DFT results

LDA gives CdTe a shear modulus (VRH average) of 15.34 GPa, an aggregate Young's modulus Y (VRH) of 41.43 GPa, a second-order elastic constant C11 of 58.57 GPa, a second-order elastic constant C12 of 40.08 GPa, a second-order elastic constant C44 of 21.53 GPa and an isotropic Poisson ratio (VRH) of 0.351. When it is measured, the shear modulus is 14.2 GPa, the Young's modulus is 36.5 GPa, the C11 is 53.5 GPa (300 K), the C12 is 36.81 GPa (zincblende, 298 K), the C44 is 20.18 GPa (zinc blende, 298 K) and the Poisson's ratio is 0.4.

MACE-MPA-0 (machine-learned potential) predicts that the point defect V_Te× (next to 1 Bi and 2 Sb) in a sheet of BiSbTe₃ (20-atom simulation cell, with respect to the elemental phases) has a defect formation enthalpy ΔH_f of 1.08 eV.

r²SCAN+D3(BJ) predicts that the point defect Cl_S (next to 1 Ti and 2 Zr) in TiZrS₂Se₂ (Pm) (substitution level 1/8) has a density of electronic states g(E) within roughly 0.4 eV on either side of the Fermi level of 0.217 states/eV per atom.

GGA-PBEsol predicts that the point defect Cuᵢ× in BiGa₂Se₄ (P4/nnc) (28 atoms per supercell) has a computed largest gap near E_F of 0.861 eV and a computed HOMO-LUMO energy gap ΔE_HL of 0.000 eV.

PBE+D3(BJ) predicts that a neutral S vacancy (site 2 of 3) in NbWS3Se (P3m1) (24-atom cell) has an average outward displacement of the defect's nearest neighbors of -0.042 Å and a maximum change in position of a host atom of 0.046 Å.

HSE gives CoSbS (P2₁3) a computed lowest direct bandgap of 1.620 eV. When CoSbS (Pbca) is measured, the band gap is 0.69 eV (thermal gap from high-temperature resistivity, Arrhenius fit of resistivity).

GGA-PBE predicts that the (10-10) facet of 1T-PdTe₂ (17.7 Å thin film) has a mean nearest-neighbor separation of 2.693 Å, a separation of the film's two opposite outermost atomic planes of 16.52 Å and a shortest interatomic distance of 2.682 Å.

LDA gives a sheet of Ge5SiP6 (Cm) (1 layer) (remark: doubtful: it includes the strain energy of another functional's geometry) a heat of formation of 0.05 eV/atom.

GGA-PBEsol predicts that Pd₄Sb₄Te₃Se (R3) has a volume of 22.7 A^3/atom.

LDA gives the (11-20) facet of MoW₂Nb₃ (P3m1) (4.6 Å thin film) a density of electronic states g(E) within roughly 0.2 eV on either side of the Fermi level of 1.230 states/eV per atom.

HSE06@PBE predicts that the (11-20) facet of wurtzite ZnS (9.5 Å thin film) has a computed lowest direct bandgap of 3.852 eV. In experiments on bulk ZnS (2H, P63mc), the band gap is 3.91 eV (2 K, gap at Gamma).

LDA gives gamma-CuTi-type AgZr (remark: doubtful: it includes the strain energy of another functional's geometry) a heat of formation of -0.16 eV/atom.

optB88-vdW predicts that the (11-20) surface of In2GaAlN4 (P3m1) (8.4 Å film) (remark: doubtful: it includes the strain energy of another functional's geometry) has a surface energy σ of 1.48 J m-2.

MEAM (force field) gives the (111) facet of Ag (16.4 Å thin film) a surface energy σ of 0.83 J m-2. Measurements on Ag (Fm-3m) find a mean surface energy of 1.13 J/m² (solid-vapor interface).

r²SCAN+rVV10 gives the (100) facet of D0a Ni₃Nb (8.4 Å thin film) a work function φ of 4.87 eV.

r²SCAN+SOC gives the (010) facet of Pt₂GeSi (Pmc2₁) (18.3 Å thin film) (remark: doubtful: it includes the strain energy of another functional's geometry) a surface energy σ of 1.84 J m-2.

GGA-PBE predicts that the point defect B_Si (next to 4 Si) in SnSi₃ (P-3m1) (substitution level 1/24) (remark: doubtful: it includes the strain energy of another functional's geometry) has a substitution energy of 0.92 eV.

AM05 predicts that NbVCN (P3m1) (remark: doubtful: it includes the strain energy of another functional's geometry) has a heat of formation of -0.80 eV/atom.

GGA-PBE predicts that the (100) facet of Rb₂SiBrI₅ (I4mm) (15.8 Å thin film) has a computed lowest direct bandgap of 0.421 eV.

PET-OMat-S+D3(BJ) (machine-learned potential) predicts that the point defect V_Ga× in GaSBr (Pmmn) (24-atom simulation cell, with respect to the elemental phases) has a defect formation enthalpy ΔH_f of 3.16 eV.

GGA-PBEsol gives the point defect I_Cl in a sheet of YCl (substitution level 1/18) a lattice parameter a of 3.670 Å, a thickness d from the bottommost to the topmost atom of 6.857 Å, a mean distance between the dopant and its 3 nearest neighbours of 3.093 Å and a change in the in-plane area per atom of 0.501 %.

WC predicts that NaBi (P4/mmm) has a density of electronic states g(E) within roughly 0.4 eV on either side of the Fermi level of 0.378 states/eV per atom.

r²SCAN predicts that the (101) facet of CuAl2-type CrSb₂ (8.5 Å thin film) (remark: doubtful: it includes the strain energy of another functional's geometry) has a surface energy σ of 0.45 J m-2.

LDA gives Co₅O₈ (F-43m) (remark: doubtful) a density of electronic states g(E) within roughly 0.4 eV on either side of the Fermi level of 0.716 states/eV per atom and a spin polarisation near the Fermi level of -43.15 %.